Formula; Space group; System; Functional; Remark; Result
Bi3TaO7; P-1; -; PBE; -; direction-averaged hole mass mh (harmonic mean) 0.982 m0
Pt2 Se6 V1; C2/m, No. 12; biaxial ε∥ = -3%, (001) plane; PBE+rVV10L; -; magnetic moment per atom 0.14 Bohr magnetons per atom
Mn1 P1 Te3; -; 2D sheet; r2SCAN; -; "density of states N(E) averaged over approximately EF ± 0.2 eV 0.569 states/eV per atom; DOS spin polarization near EF -38.41 %; largest local magnetic moment (spin contribution) 2.099 μB"
C4 Hf3 Mo1; Pm-3m, No. 221; -; MACE-MPA-0 (machine-learned potential); -; cell volume per atom 12.0 Å³ per atom
Ag2 Ga1 Lu1 O4; P-1, No. 2; P-1-type ordering; MACE-MPA-0 (machine-learned potential); -; cell volume per atom 14.1 Å³ per atom
Hf2WSiO8; I-4m2; -; MACE-MPA-0 (machine-learned potential); -; frequency of the lowest Γ-point optical mode (negative values denote imaginary frequencies) -40.52 1/cm
Ce3 O8 Zr1; C2/c, No. 15; -; PBEsol; doubtful; direction-averaged hole mass mh (harmonic mean) 1.874 m0
In2 N7 Sc5; R-3m, No. 166; -; PBE; -; direction-averaged hole mass mh (harmonic mean) 0.406 m0
Mg1 S3 Te1 Zn3; P3m1, No. 156; -1.5% [11-20] uniaxial strain; MACE-MPA-0 (machine-learned potential); without LO-TO splitting; highest Γ-point phonon frequency 336 1/cm
GaInAsSb; R3m; -; revPBE; -; frequency of the lowest Γ-point optical mode (negative values denote imaginary frequencies) 45.15 1/cm
As2 O1 Sr4; I4/mmm, No. 139; -; PBE+D3(BJ); doubtful: it includes the strain energy of another functional's geometry; E_form -1.80 eV/atom
CuAu-ordered InGaSb2; -; -0.8% [100] uniaxial strain; PET-OMat-S (machine-learned potential); -; frequency of the lowest Γ-point optical mode (negative values denote imaginary frequencies) 39.58 1/cm
Ge4 Pb3 Si1; P-43m, No. 215; -; LDA; -; frequency of the lowest Γ-point optical mode (negative values denote imaginary frequencies) 29.68 1/cm
La1 Na2 O4 Y1; C2/m, No. 12; -3% [100] uniaxial strain; LDA (VWN); -; computed lowest direct bandgap 4.106 eV
Pb2HfTiO6; P4mm; -; PBE; doubtful; electron band mass 1.00 m0
Ca3PSb; Pmm2; -2.25% biaxial strain in the (010) plane, other dimensions held; r2SCAN+D3(BJ); -; "energy difference ΔE with respect to the unstrained lattice 8.345 meV/atom; average in-plane stress (σxx + σyy)/2 (tensile > 0) -1.649 GPa"